Calculated properties

r2SCAN + Boltzmann transport with a constant relaxation time predicts that orthorhombic SrIrIn2 (space group No. 63) (r2SCAN structure, axes a < c < b) (remark: this method missed its lab check on Hall coefficients for a constant mean free path; the mean Hall coefficient's sign depends on the scattering that is assumed; so anisotropic that a polycrystal's value can lie far from the mean) has an ordinary Hall coefficient R0 at 295 K in a weak field parallel to a (negative for electron-like carriers) of -1.77 ×10⁻¹⁰ m³/C, a low-field ordinary Hall constant at 295 K for a field applied along the b direction (positive if hole-like) of 1.88 ×10⁻¹⁰ m³/C, a 295 K low-field ordinary Hall coefficient (B along c, electrons negative, holes positive) of 1.59 ×10⁻¹⁰ m³/C and a directionally averaged low-field Hall coefficient R0 at T = 295 K of 0.565 ×10⁻¹⁰ m³/C.